Computed values

According to the Wannier-Mott model (on r2SCAN's masses and permittivity), triclinic ZnMo3S4 (space group P1, No. 1) has an a_exc (Wannier-Mott) of 12.8 Å and an exciton binding energy Eb (Wannier–Mott model) of 0.043 eV.
According to GGA-PBEsol, trigonal La4O5S (space group P-3m1, No. 164) (temperature: 300) has a phonon thermal conductivity κph in the best heat-conducting direction at room temperature (Boltzmann transport, PBEsol functional) of 3.22 W/mK, a phonon thermal conductivity κph in the direction where it is lowest, from the Boltzmann equation with the PBEsol functional at room temperature of 2.40 W/mK, a κL,max/κL,min at room temperature from the PBEsol phonon BTE of 1.34, an average lattice thermal conductivity of the isotopically pure crystal at room temperature (BTE, PBEsol) of 2.95 W/mK, an average phonon broadening relative to frequency (PBEsol, T = 300 K) of 3.5 % and a relative contribution of phonon coherences to the lattice thermal conductivity at room temperature (BTE, PBEsol) of 9 %.
According to r²SCAN, hexagonal sodium iodide (NaI) (space group P6_3/mmc, No. 194) has a bulk modulus B of 13 GPa. Experimentally, NaI (NaCl structure, Fm-3m) has a bulk modulus of 15.1 GPa (298 K, adiabatic).
According to r2SCAN+rVV10, triclinic Bi4GaB11S24 (space group P1, No. 1) has a formation energy per atom of -0.45 eV/atom.
According to r2SCAN, of the electrons alone, tetragonal LaTeCl (space group P4/nmm, No. 129) has an optical anisotropy Δn of 0.236 and an optical refractive index of 2.733.
At the r2SCAN, of the electrons alone level, monoclinic RbAgAu2Te2 (space group C2/m, No. 12) shows an optical anisotropy Δn of 0.329 and an optical refractive index of 2.549.
According to r²SCAN, tetragonal YInGa2 (space group P4/mmm, No. 123) has a density of 6.77 g/cc, a formation energy with respect to competing phases of 66 meV per atom and a DOS(EF) of 0.36 per eV per atom.
At the GW (G0W0@r2SCAN) level, rhombohedral CdInCl3 (space group R3m, No. 160) shows a computed bandgap energy of 3.75 eV.
At the GGA-PBEsol level, HfReP (space group P-62m) shows a formation energy per atom of -0.91 eV/atom.
At the r²SCAN level, cubic perovskite potassium bismuthate shows a formation energy per atom of -1.22 eV/atom.
According to r2SCAN+rVV10, tetragonal CaPdN (space group P4/nmm, No. 129) has a formation energy per atom of -0.42 eV/atom.
According to r²SCAN, tetragonal Ra2ZrSe4 (space group I4/mmm, No. 139) has an atomic volume of 32.9 Å^3/atom.